Computed values

Crystal & System & Functional & Remark & Stable defect charge at E$_F$ − E$_V$ = 0, with E$_V$ that of GaN [e] & Charge state with the lowest formation energy for E$_F$ at the CBM of GaN [e] \\
\hline
O-vacancy defect near the interface between Al$_2$SiO$_5$ and GaN(0001) & 3.3 Å into the amorphous Al2SiO5 from interface 2, the N face, (000-1), of GaN against Al2SiO5, at a site bonded to 1 Al + 1 Si & TASK & one site in one model; shallow levels aren't counted; a nearby site is lower; a lower state of another sort isn't counted; includes a wider rearrangement of the stack; a lower structure may be missing & 2 & 0.00 \\
F on N's site with added H near the interface of Si3N4 on the polar faces of GaN & 6.1 Å into the GaN from interface 1, the Ga face, (0001), of GaN against Si3N4 & HSE06 & one site in one model; shallow levels aren't counted & 3 & 1 \\
Si on Ga's site with added H near the interface of SiO2 on the polar faces of GaN & 3.3 Å into the GaN from interface 1, the Ga face, (0001), of GaN against SiO2 & HISS & one site in one model; shallow levels aren't counted; its depth differs with its charge & 2 & 0.00 \\